First-principles data

- extra Be atom in organosilicate glass (SiCOH), CH$_{2}$ bridge fraction 25%, charge +2, mean over cells' lowest sites: r²SCAN (remark: the glass is a bond-switching model) Be Bader charge 1.77 e, total spin moment of the cell 0.0 μB
- Cu (Fm$\bar{3}$m), vacancy-mediated beryllium diffusion, on Cu's site, paired with a vacancy of Cu: r²SCAN QTAIM (Bader) net atomic charge of Be at the saddle point 1.36 e, μ(Be) at the transition state 0 μB, defect relaxation volume in the saddle-point configuration -5.6 Å3, shortest Be-Cu interatomic distance at the saddle point 2.23 Å
- NbAl$_{3}$ (I4/mmm), Be$_{Al}$ defect, the lowest of the inequivalent sites: r²SCAN net Bader charge of beryllium 0.29 e, atomic magnetic moment of beryllium 0 μB, defect relaxation volume -4.6 Å3, nearest Be–Nb separation 2.68 Å, nearest Be–Al separation 2.83 Å
- PtAl2 (Fm-3m), Be on Al's site: r²SCAN net Bader charge of beryllium 1.50 e, atomic magnetic moment of beryllium 0 μB, defect relaxation volume -5.6 Å3, nearest Be–Pt separation 2.50 Å, nearest Be–Al separation 2.92 Å
- RuTi (Pm$\bar{3}$m), Be$_{Ti}$ defect: r²SCAN net Bader charge of beryllium 1.30 e, atomic magnetic moment of beryllium 0 μB, defect relaxation volume -6.2 Å3, nearest Be–Ru separation 2.65 Å, nearest Be–Ti separation 2.98 Å